Simulation summary

compound & space group & method & remark & enthalpy of formation [eV atom⁻¹] \\
\hline
SrYO$_4$ & C2/m, No. 12 & hybrid DFT (HSE06) & doubtful: it relaxed to a cell whose proportions differ from the given one's by over 8% & -2.30 \\